Simulation summary

- one adsorbed Cl atom on an Ru(0001) substrate: PBEsol (remark: the same calculation in r2SCAN+rVV10 missed its lab check on barriers) activation energy for adatom hopping along the easiest direction 0.250 eV
- single Mo adatom on Mo(110) under 1.5% biaxial tensile strain: PBEsol (remark: not checked against measurements) activation energy for adatom hopping along the easiest direction 0.602 eV
- a single N adatom on Cu(111): r²SCAN+rVV10 (remark: this method missed its lab check on barriers) activation energy for adatom hopping along the easiest direction 0.272 eV
- lone Ru adatom on the Pt-alloyed Co(0001) surface, with Pt in 25% of top-layer sites: RPBE (remark: not checked against measurements; the added element's arrangement is assumed) activation energy for adatom hopping along the easiest direction 0.611 eV
- isolated Cu adatom on Cu-doped W(110) (25% substitution in the first layer): PBEsol (remark: not checked against measurements; the added element's arrangement is assumed) activation energy for adatom hopping along the easiest direction 0.452 eV, Ea (exchange mechanism, adatom with surface atom) 0.792 eV
- individual copper atom adsorbed on the (111) surface of iridium under an equibiaxial compressive strain of 1.5%: RPBE (remark: not checked against measurements) activation energy for adatom hopping along the easiest direction 0.129 eV